Calculated properties

- fergusonite lanthanum orthoniobate: GGA-PBE (remark: doubtful: it includes the strain energy of another functional's geometry) formation enthalpy -3.13 eV atom⁻¹
- WNbC2 (Pmm2): PET-MAD-S 1.6 (machine-learned potential) formation enthalpy -0.32 eV atom⁻¹